Computed values

DFT (r2SCAN) run on Sc6InAs2Te3 in C2/m finished: field gradient Vzz (In) = 8.96 ×10²¹ V/m², field gradient's asymmetry (In) = 0.46, quadrupole coupling size (In) = 167 MHz, highest NQR line (In) = 27.4 MHz, field gradient Vzz (As) = 0.69 ×10²¹ V/m², field gradient's asymmetry (As) = 0.97
r²SCAN+U run on strontium uranium zirconium oxide (Sr2UZrO6) in P21/c, no. 14 finished: net moment = 0.00 μB per atom
DFT (r2SCAN) run on copper cobalt tin sulfide (CuCo3Sn2S8) in Imm2, no. 44 finished: bulk modulus = 90 GPa
DFT (r2SCAN) run on LaCu in Cmcm finished: interband ε2 (0.5 eV) = 74, interband ε2 (0.75 eV) = 61, interband ε2 (1 eV) = 51, interband ε2 (1.25 eV) = 37, interband ε2 (1.5 eV) = 24, interband ε2 (2 eV) = 14
DFT (r2SCAN) run on Ca-Ag-Au-Zn compound Ca2AgAu3Zn4 in P-4m2, no. 115 finished: width of hyperbolic range = 0.00 eV, mean interband ε2 from 800 to 2500 nm = 49
DFT (r2SCAN) run on LaYGaAl in Amm2 finished: nearest neighbours (Ga–Al) = 2.62 Å, nearest neighbours (Y–Al) = 3.17 Å, nearest neighbours (La–Ga) = 3.20 Å
DFT (r2SCAN) run on Sr-Cu-In-Sn compound Sr2Cu3InSn4 in P-4m2, no. 115 finished: mean Bader charge (Sr) = 1.39 e, mean Bader charge (Cu) = -0.37 e, mean Bader charge (In) = 0.06 e, mean Bader charge (Sn) = -0.43 e
DFT (r2SCAN) run on Sc-In-Al compound Sc5InAl4 in P4/mmm, no. 123 finished: nearest neighbours (Sc–Al) = 2.92 Å, nearest neighbours (Sc–In) = 3.06 Å
r²SCAN+U run on bismuth nickel scandium oxide (Bi2NiScO6) in Pc, no. 7 finished: electron density of states mass = 11 m_e, effective density of conduction states at 300 K = 8.7e+20 per cm³, distance to the next conduction band of its spin = 2.93 eV, hole mass = 5.8 m_e, hole density of states mass = 8.0 m_e, effective density of valence states at 300 K = 5.6e+20 per cm³
DFT (r2SCAN) run on Ba2MoO5 in I4mm finished: distance to the next valence band = 0.29 eV
DFT (r2SCAN) run on SrCo12B6 in R-3m finished: nearest neighbours (Co–B) = 2.03 Å, nearest neighbours (Sr–B) = 3.06 Å
DFT (r2SCAN) run on Ge2HfK2O7 in C2/c, no. 15 finished: mean Bader basin volume (K) = 18.6 Å³, mean Bader basin volume (Hf) = 10.0 Å³, mean Bader basin volume (Ge) = 7.8 Å³, mean Bader basin volume (O) = 15.6 Å³
r²SCAN+U run on tetragonal CaMnO3 finished: mean Bader basin volume (Ca) = 11.0 Å³, mean Bader basin volume (Mn) = 6.4 Å³, mean Bader basin volume (O) = 11.3 Å³
hybrid DFT (HSE06) run on lanthanum magnesium manganese oxide (La2MgMnO6) in R-3, no. 148 finished: sizes of the largest moments within atomic spheres (Mn) = 2.59 μB
DFT (r2SCAN) run on silver arsenide (Ag5As) in Amm2, no. 38 finished: field gradient Vzz (As) = 6.58 ×10²¹ V/m², field gradient's asymmetry (As) = 0.01, quadrupole coupling size (As) = 49.5 MHz, highest NQR line (As) = 24.7 MHz
DFT (r2SCAN) run on manganese indium titanium sulfide (MnIn2Ti2S6) in C2/m, no. 12 finished: mean Bader basin volume (Mn) = 11.0 Å³, mean Bader basin volume (In) = 25.0 Å³, mean Bader basin volume (Ti) = 9.1 Å³, mean Bader basin volume (S) = 25.9 Å³
DFT (r2SCAN) run on Ba-Mg-In compound Ba2Mg6In3 in P-62m, no. 189 finished: elastic constant (C11) = 50.9 GPa, elastic constant (C12) = 21.6 GPa, elastic constant (C13) = 22.4 GPa, elastic constant (C33) = 49.0 GPa, elastic constant (C44) = 18.7 GPa
r²SCAN+rVV10 run on Br3Ca2SbYb in P4/mmm, no. 123 finished: distance to the next valence band = 0.00 eV
DFT (r2SCAN) run on Sc-Ti-Au compound Sc4TiAu5 in P4/mmm, no. 123 finished: shear modulus = 39.4 GPa, Young's modulus = 107 GPa, Poisson ratio = 0.35, density = 10.6 g/cm³, hydrostatic bulk modulus = 120 GPa, universal anisotropy index = 0.94
DFT (r2SCAN) run on Pd-Bi compound Pd3Bi in Pmma, no. 51 finished: mean Bader basin volume (Pd) = 16.7 Å³, mean Bader basin volume (Bi) = 19.1 Å³
DFT (r2SCAN) run on Ti-Co-Ru-Al compound TiCoRuAl in F-43m, no. 216 finished: electron density of states mass = 3.9 m_e, effective density of conduction states at 300 K = 1.9e+20 per cm³, distance to the next conduction band = 0.00 eV, hole mass = 0.28 m_e, hole density of states mass = 0.81 m_e, effective density of valence states at 300 K = 1.8e+19 per cm³
DFT (r2SCAN) run on Cu2(HF)2(HF2)F2 in C2/c finished: effective density of valence states at 300 K = 1.1e+21 per cm³, distance to the next valence band of its spin = 0.00 eV, distance to the valence top of the other spin = 1.23 eV
r²SCAN+rVV10 run on rubidium cerium praseodymium sulfide (Rb4Ce3PrS8) in R-3m, no. 166 finished: other spins edge below the valence band top = 0.03 eV, other spins edge above the conduction band bottom = 0.03 eV
r²SCAN+rVV10 run on FeIn2Se3Te in P1, no. 1 finished: energy of formation = -0.49 eV per atom
r²SCAN shifted to the HSE06 gap run on SmHP4O12 in P-1 finished: refractive index at 589 nm (at 51° from c) = 1.59, refractive index at 589 nm (at 46° from a) = 1.59, refractive index at 589 nm (at 47° from c) = 1.62
DFT (r2SCAN) run on scandium ruthenium gallium boride (Sc3Ru3Ga2B) in P-62m, no. 189 finished: mean Bader charge (Sc) = 1.54 e, mean Bader charge (Ru) = -0.83 e, mean Bader charge (Ga) = -0.79 e, mean Bader charge (B) = -0.52 e
r²SCAN with spin–orbit coupling run on silver copper indium telluride (AgCuIn2Te4) in I-42m, no. 121 finished: valence spin splitting = 0.00 meV, valence spin splitting coefficient α = 0.61 eV Å, conduction spin splitting = 0.00 meV, conduction spin splitting coefficient α = 0.32 eV Å
DFT (r2SCAN) run on Nb-Mn-Pt compound NbMn4Pt in F-43m, no. 216 finished: nearest neighbours (Mn–Mn) = 2.42 Å, nearest neighbours (Mn–Pt) = 2.87 Å, nearest neighbours (Nb–Mn) = 2.88 Å
DFT (r2SCAN) run on Al2Ca2MgO12Si3 in P1, no. 1 finished: bulk over shear modulus = 1.63, longitudinal sound speed = 8.51 km/s, transverse sound speed = 4.94 km/s, mean sound speed = 5.49 km/s, Debye temperature = 741 K, minimum lattice thermal conductivity = 2.1 W/(m K)
DFT (r2SCAN) run on HoOsB4 in Pbam finished: volume = 10.1 Å³ per atom
r²SCAN+rVV10 run on potassium lithium copper iodide (KLi2CuI4) in I-42m, no. 121 finished: distance to the next valence band = 0.00 eV
r²SCAN+U run on lithium scandium vanadium fluoride (LiScVF6) in P42nm, no. 102 finished: mean Bader charge (Li) = 0.93 e, mean Bader charge (Sc) = 2.25 e, mean Bader charge (V) = 1.64 e, mean Bader charge (F) = -0.80 e